Computed values

Crystal  Symmetry  Theory  Result
GaNaSe2  Ibam  HSE06+D3  theoretical band gap 2.66 eV
ordered In1.5Al0.5NAs  Cm  PET-MAD-S 1.6 (machine-learned potential)  volume 19.8 Å³ per atom